Nb2CSi [Pmmn] by MACE-MPA-0 (machine-learned potential) -> softest optical mode frequency at q = 0 (negative if unstable) -95.83 cm⁻¹